Formula & Symmetry & Functional & Lowest optical-branch frequency at the BZ center (negative for an imaginary mode) [cm⁻¹] \\
\hline
monoclinic Ti$_{2}$NbC & #12 & DFT (PBEsol) & 62.66 \\
tetragonal Hf$_{5}$Mn$_{4}$Ru & #123 & MACE-MPA-0 (machine-learned potential) & 47.38 \\
Hf2Zr7 & P-62m & DFT (PBEsol) & 49.64 \\
monoclinic ordered InP$_{0.6}$Sb$_{0.4}$ & #5 & DFT (PBEsol) & 53.65 \\